| Compound | Symmetry | Theory | Remark | Result |
|---|---|---|---|---|
| FeSi2Ti | Pbam | r²SCAN | - | magnetization M 0.00 μB/atom |
| CrNi9Sb2 | P4/mmm | r²SCAN | - | absolute local spin moment on Cr including SOC 2.60 Bohr magnetons; total spin moment M_spin with spin–orbit coupling (SOC) 3.60 μB per formula unit |
| AgCaGa3 | Cmcm | r²SCAN | - | CIE 1976 lightness 81; CIELAB a* (+ red, − green) -1; b* coordinate in CIELAB colour space 3; C* (CIELAB color) 3 |
| Co5Sc | P6/mmm | r²SCAN | - | cell volume per atom 12.9 Å^3/atom |
| CrPd6Ta | P4/mmm | r²SCAN | - | largest sphere-integrated spin magnetisation 3.55 Bohr magnetons |
| Y2GaAs | Cmcm | r²SCAN | - | EFG V_zz (Ga) -4.78 ×10²¹ V/m²; Ga-site field-gradient asymmetry parameter 0.37; unsigned quadrupole coupling constant (QCC) of Ga 19.8 MHz; highest nuclear quadrupole resonance frequency of gallium 10.1 MHz; EFG V_zz (As) -3.08 ×10²¹ V/m²; As-site field-gradient asymmetry parameter 0.32 |
| CrMgS8V3 | R3m | r²SCAN | - | EFG V_zz (Mg) -0.65 ×10²¹ V/m²; Mg-site field-gradient asymmetry parameter 0.00; unsigned quadrupole coupling constant (QCC) of Mg 3.15 MHz; highest nuclear quadrupole resonance frequency of magnesium 0.944 MHz; EFG V_zz (Cr) 0.11 ×10²¹ V/m²; Cr-site field-gradient asymmetry parameter 0.00 |
| selenium disulfide (SeS2) | C2 | HSE | - | computed smallest direct band-gap energy E_g,dir 2.31 eV; computed E_gap with SO coupling 2.12 eV |
| Cl6CsMnNi | C2 | r2SCAN+U+rVV10 | - | T_N 5.1 K; MFA critical temperature T_c 22 K; Θ_CW 5.7 K; spin-wave bandwidth 7.5 meV; spin-wave velocity v_sw (maximum) 0.54 km s⁻¹ |
| Ra2CaPuO6 | C2/m | r²SCAN | - | conduction-band density-of-states effective mass 27 m₀; N_C (300 K) 3.5e+21 cm^-3; spacing of the two lowest conduction bands in the spin channel of the CBM 0.00 eV; effective mass of holes 5.7 m₀; density of states effective mass of holes 5.6 m₀; effective density of states in the valence band at 300 K 3.3e+20 cm^-3 |
| MoRu6Al5 | Immm | r²SCAN | metallic, and in good metals electrons carry most of the heat | ratio of bulk to shear moduli (K/G) 1.92; P-wave velocity V_P 6.83 km s⁻¹; shear sound velocity 3.79 km s⁻¹; average acoustic velocity 4.22 km s⁻¹; θ_D 527 K; minimum lattice thermal conductivity 1.4 W/m-K |
| Au3F18Sb2 | P2_1/c | r2SCAN+rVV10 | - | formation enthalpy -1.83 eV/atom |